- Sb adatom on bare TiC(100): r2SCAN+rVV10 nearest-neighbour distance to C at the saddle point for the most facile hop 2.16 angstrom, saddle-point height over the outermost atom of the clean surface, lowest-energy hopping path 2.02 angstrom, net Bader charge at the saddle point of the lowest-energy hopping path 0.10 e, abs(m<sub>s</sub>) of the adatom from Hirshfeld partitioning, saddle point of the lowest-barrier hop 0.00 μ_B